| crystal | space group | case | functional | result |
|---|---|---|---|---|
| rhombohedral ZnCN₂ | R3̄m, no. 166 | - | vdW-DF2 | mean electron effective mass 0.59 electron masses |
| Nb3WSeTe7 | Cm | neutral Te interstitial, 36-atom cell | rVV10 | density of states within about 0.4 eV of the Fermi level 0.637 states/eV per atom |
| Cu₂SiS₃ | - | (010)-oriented film, thickness ≈ 11 Å, indices referred to the ordered cell, Se substituted for the outermost S | TASK | electron affinity 3.61 eV |
| monoclinic V₂Te₃ | C2/m, no. 12 | two-dimensional (2D) nanosheet, layer number N = 1 | HSE06+D3(BJ) | work function 4.69 eV |